Crystal, Case, Theory, Remark, log10(R_Mo(110)/R_SiO₂) for uptake at 250 °C, log10(R_Mo(110)/R_SiO₂) for uptake at 400 °C, log10(R_Mo(110)/R_SiO₂) for uptake at 550 °C
bare Mo(110) versus amorphous SiO2 with 4.1 OH per nm², "initial uptake of WF6 with no inhibitor, precursor at 10 Pa", transition-state theory on r²SCAN+rVV10 (no better than guessing on published processes), "this method missed its lab check on sticking probabilities; first steps on ideal surfaces, not a film's selectivity; one patch of a glass that a learned potential made; the slab has a lower form; this approach missed its lab check on selectivity; uptake on Mo(110) may be too high", 4.8, 4.9, 4.8